DFT results

## Ag$_{2}$CrInO$_{4}$ (space group C2/m)
PET-OMat-S (machine-learned potential) results
remark: not the ground state
frequency of the highest optical mode at Γ in the computed cell: 631.4 cm^-1

## Sr2CuPdCl8 (space group Fmmm)
r2SCAN results
remark: not the ground state
formation energy per atom: -1.7 eV/atom

## RbSbO$_{2}$ (space group C2/c)
HSE06 results
calculated smallest direct gap: 3.216 eV

## CdSc$_{3}$O (space group Pm$\bar{3}$m)
PBEsol results
frequency of the lowest Γ-point optical mode (negative values denote imaginary frequencies): 143.9 cm^-1

## Mg6TiO8 (space group Fm-3m), -0.75% uniaxial strain along [001]
DSH results
calculated smallest direct gap: 7.760 eV

## MoRu$_{4}$Co (space group R3), +1.6% (0001) biaxial strain
r2SCAN results
calculated band-gap energy: 0.0 eV

## CdZrO$_{3}$ (space group Pnma)
PBEsol results
remark: without LO-TO splitting
maximum zone-center phonon frequency (no LO-TO splitting): 742 cm^-1

## K$_{2}$CdFCl$_{3}$ (space group Immm)
PBEsol results
average ε$_{∞}$: 2.738
mean long-wavelength refractive index: 1.655

## Sc$_{2}$GaAl$_{3}$N$_{6}$ (space group P3m1)
r2SCAN results
remark: without LO-TO splitting
maximum zone-center phonon frequency (no LO-TO splitting): 791 cm^-1

## ordered AlP$_{0.8}$As$_{0.2}$ (space group I$\bar{4}$)
LDA results
calculated smallest direct gap: 1.797 eV

## LaAlSeS (space group Pm), -1.6% (001) biaxial strain
rSCAN results
volume: 23 Å³/atom

## cubic double perovskite Sr$_{2}$AlNbO$_{6}$, +1.6% strain applied along the [110] axis
r2SCAN+D3(BJ)-ATM results
average ε$_{∞}$: 4.238
mean long-wavelength refractive index: 2.059

## ordered Sn$_{0.25}$Ge$_{0.125}$Si$_{0.625}$ (space group P3m1), +1.6% (0001) biaxial strain
PET-OMat-S (machine-learned potential) results
remark: without LO-TO splitting
maximum zone-center phonon frequency (no LO-TO splitting): 440 cm^-1

## Ta$_{4}$TiC$_{2}$N$_{3}$ (space group P3m1)
PBEsol results
elastic stiffness constant C$_{13}$: 122.3 GPa
elastic stiffness constant C$_{33}$: 816.2 GPa
elastic stiffness constant C$_{44}$: 128.3 GPa
maximum spin magnetic moment on a single atom: 0.311 μB
Hill-averaged Poisson ratio: 0.256
longitudinal wave velocity of the polycrystalline aggregate: 6.583 km/s

## Cs$_{4}$RbCuO$_{2}$Te (space group P4/mmm), applied [110]–[001] shear of +2.25%
HSE06 results
frequency of the lowest Γ-point optical mode (negative values denote imaginary frequencies): 29.80 cm^-1

## Cs$_{2}$NaAuO (space group P4/mmm)
PBEsol results
electron band mass: 0.27 mₑ

## Ta$_{2}$Cu$_{2}$In (space group I4/mmm)
PBEsol results
average DOS within approximately ±0.2 eV of the Fermi level: 0.935 states/eV per atom
direction-averaged Drude plasma frequency: 4.891 eV
ħω_p,ab: 5.220 eV
unscreened plasma frequency along c: 4.154 eV
ρ × λ (directional average): 8.907 10⁻¹⁶ Ω m²
bulk resistivity × MFP, basal plane: 8.241 10⁻¹⁶ Ω m²

## LaGe$_{2}$NbO$_{8}$ (space group I$\bar{4}$)
PET-MAD-S 1.6+D3(BJ) (machine-learned potential) results
modulus of rigidity (Hill average): 47.18 GPa
Hill-averaged Young's modulus: 130.5 GPa
elastic stiffness constant C$_{11}$: 316.5 GPa
elastic stiffness constant C$_{12}$: 173.0 GPa
elastic stiffness constant C$_{13}$: 128.7 GPa
elastic stiffness constant C$_{33}$: 220.9 GPa

## SnSi2 (space group C2/m)
GW (G₀W₀@HSE06) results
calculated band-gap energy: 0.8 eV

## BaLu2O4 (space group Cmcm)
HSEsol results
volume: 15 Å³/atom

## LuGaTe$_{3}$ (space group Cmc2$_{1}$)
LDA results
calculated band-gap energy: 0.2 eV

## Ti$_{3}$S (space group R$\bar{3}$c)
optB88-vdW results
remark: doubtful: it includes the strain energy of another functional's geometry
formation energy per atom: -0.6 eV/atom

## NaGaTe2 (space group No. 140)
SCAN results
calculated smallest direct gap: 0.659 eV

## La$_{2}$Zn$_{2}$Al$_{4}$SiGe (space group Amm2)
vdW-DF2 results
formation energy per atom: -0.4 eV/atom